DFT results

HSE06 + spin-orbit coupling gives electron carriers in rhombohedral Sr4ZnRe2O12 in R-3m, No. 166 a S (900 K, doping 1e+18 cm⁻³) of -814 uV/K, a S (900 K, doping 1e+19 cm⁻³) of -616 uV/K, a S (900 K, doping 1e+20 cm⁻³) of -417 uV/K and a S (900 K, doping 1e+21 cm⁻³) of -218 uV/K.